Computed values

[HSE06@PBE] Ga1 In2 P3 (P3m1), +1.5% [0001] uniaxial strain, lateral dimensions fixed: calculated E_g^dir = 1.231 eV